Calculations on Sc<sub>6</sub>Te<sub>2</sub>Se (C2/m) with r2SCAN yield a d<sub>NN</sub>(Sc–Se) of 2.62 angstrom and a d<sub>NN</sub>(Sc–Te) of 2.95 angstrom.

Calculations on Hf<sub>2</sub>NbIn(1 0 1) surface (P4/mmm) (outermost layer a half layer of Nb, subsurface Hf) with r2SCAN yield a perpendicular relaxation of the outermost niobium atoms away from the slab's central plane of -0.34 angstrom.

Calculations on HfCuGe<sub>2</sub> (P4/nmm) with r2SCAN yield a N(E<sub>F</sub>) with SOC of 0.36 per eV per atom.

Calculations on Nb<sub>9</sub>MoO<sub>25</sub>(1 0 0) surface (C2) (outermost layer a half layer of O, subsurface NbO) with r²SCAN+U yield a surface energy of 0.85 J/m².